{"formula": "Ta₂ZrMoP₄", "sg": "P3m1", "xc": "r²SCAN", "remark": "doubtful", "resistivity ρ at 300 K [μΩ-cm]": 55.2}
{"formula": "HfPd₅Zn", "sg": "P4/mmm", "case": "in the NbPd₅Zn lattice", "xc": "r²SCAN", "resistivity ρ at 300 K [μΩ-cm]": 10.2}
{"formula": "ZrTiAg", "sg": "P4/nmm", "xc": "r²SCAN", "resistivity ρ at 300 K [μΩ-cm]": 31.4}
{"formula": "CuRh₃", "sg": "P4/mmm", "xc": "PBEsol", "resistivity ρ at 300 K [μΩ-cm]": 6.0}
{"formula": "CuAl₇", "sg": "P4/mmm", "case": "in the AgAl₇ lattice", "xc": "r²SCAN", "resistivity ρ at 300 K [μΩ-cm]": 5.2}
{"formula": "HfTiMoZn", "sg": "P4mm", "xc": "r²SCAN", "resistivity ρ at 300 K [μΩ-cm]": 33.4}
{"formula": "BaPdInSn", "sg": "R3m", "xc": "PBEsol", "resistivity ρ at 300 K [μΩ-cm]": 36.0}
{"formula": "Zn₂NiCu", "sg": "P4/mmm", "xc": "PBEsol", "resistivity ρ at 300 K [μΩ-cm]": 5.0}